Computed values

When monoclinic Hf2TiPd2Ni2Sb4 (Pm) (at 4 GPa) is calculated with DFT (r2SCAN), the density of states within about 0.4 eV of the Fermi energy is 0.356 states/eV per atom.

We ran DFT (r2SCAN) on tetragonal Ni2Cu2Al3 (I4mm) ((001)-plane biaxial strain: +2.4%) and found that its density of states within about 0.2 eV of the Fermi energy is 0.324 states/eV per atom, its strain energy is 5.561 meV/atom and its mean biaxial stress (tension positive) is 3.509 GPa.

When monoclinic SmO2 (C2/m) is calculated with hybrid DFT (HSE06), the highest spin magnetic moment among all atomic sites is 4.900 Bohr magnetons.

We ran rVV10 on triclinic C34H42N6NiS4 (P-1) (remark: doubtful: the cell isn't fully relaxed; without LO-TO splitting) and found that its highest phonon wavenumber at q = 0 (without LO–TO splitting) is 3155 1/cm.